First-principles data

We ran r2SCAN+rVV10 on tetragonal Hf$_{0.5}$Zr$_{0.5}$O$_{2}$:Mg,Nb (P42/nmc, 6.25% Mg and 12.5% Nb relative to all cations) (fully relaxed, single Hf$_{13}$Zr$_{13}$Nb$_{4}$Mg$_{2}$O$_{64}$ SQS) (remark: the tetragonal cell is distorted, and is tetragonal only on average) and found that its effective coordination number of Nb is 5.5, its mean bond length of Nb is 1.991 Å, its effective coordination number of Hf is 6.5, its mean bond length of Hf is 2.127 Å, its effective coordination number of Zr is 6.5 and its mean bond length of Zr is 2.139 Å.
We ran binary-encounter-Bethe (BEB) theory on Hartree-Fock orbitals with an ωB97M-V threshold on gaseous GaBr3(NHMe2) (name: tribromo(dimethylamine)gallium) (remark: this method missed its lab check) and found that its peak total electron-impact ionization cross section is 21.6 Å².
We ran DD-PBE0 on HSE06 geometries on a Be dopant on a Ga site paired with a Mn dopant on a Ga site (Be$_{\mathrm{Ga}}$–Mn$_{\mathrm{Ga}}$) in hexagonal GaN (charge +1, spin 1, about Cs symmetry, nucleus: Ga with 4 N at 1.93 to 2.02 Å, 3.2 Å from the atom with the most spin, mean of 2 alike) and found that its quadrupole coupling eQVzz/h of ⁶⁹Ga is 22.8 MHz and its net spin on the atom (in its Voronoi cell) is 0.007 electrons.
When an O vacancy near the SiO$_{2}$/polar-Al$_{0.25}$Ga$_{0.75}$N interfaces (Al$_{0.25}$Ga$_{0.75}$N(0001) metal face/a-SiO$_{2}$ interface 1, 2.6 Å into the SiO$_{2}$, at a site bonded to 2 Si) is calculated with HSE06 (remark: one site in one model; this method missed its lab check), the transition level above valence band of Al0.25Ga0.75N (+2/0) is 1.36 eV, the transition level below conduction band of Al0.25Ga0.75N (+2/0) is 2.36 eV, the transition level above valence band of amorphous SiO2 (+2/0) is 2.36 eV and the transition level below conduction band of amorphous SiO2 (+2/0) is 5.11 eV.
When Sb on Ir's site in IrO2 [P42/mnm] (rich limits set by the pure elements or spontaneous vacancies, ignoring other compounds) is calculated with optB86b-vdW on r2SCAN geometries (remark: not checked against measurements), the solution energy (Ir-rich, Sb from bulk Sb) is -1.01 eV and the solution energy (O-rich, Sb from bulk Sb) is -3.85 eV.
When an In atom (with a share of the trapped electrons; neighbours O at 2.10, 2.10, 2.44 and 2.47 Å; nearest metal Ga at 2.66 Å; 1.86 Å from the defect) at an O vacancy (charge 0; the missing O was bonded to 1 In and 2 Ga; nearest metals Ga at 1.6 Å, In at 1.9 Å, Ga at 2.4 Å, Zn at 2.8 Å and In at 3.6 Å) in a-In–Ga–Zn–O with cation ratio In:Ga:Zn = 1:2:1 is calculated with LAK on r2SCAN geometries (remark: such values missed their lab check, which had only other elements; a learned potential made the glass), the quadrupole coupling C_Q of ¹¹⁵In is 343 MHz and the field-gradient asymmetry η is 0.86.
When Na hopping between interstitial positions in NbSi$_{2}$ [No. 180] is calculated with RPBE on r2SCAN geometries (remark: not checked against measurements), the migration barrier (along [001]) is 0.59 eV, the migration barrier (in all three dimensions) is 1.39 eV and the solution energy at the highest saddle (against bulk Na) is 6.70 eV.
When Cd-substituted ZnO in the layered hexagonal phase, kept flat, with Cd at 25% cation-site occupancy (epitaxially strained to the (0001) plane of the wurtzite phase at +1% biaxial strain, single Zn$_{36}$Cd$_{12}$O$_{48}$ SQS) is calculated with PBEsol (remark: not checked against measurements), the lattice constant a is 3.354 Å and the lattice constant c is 4.934 Å.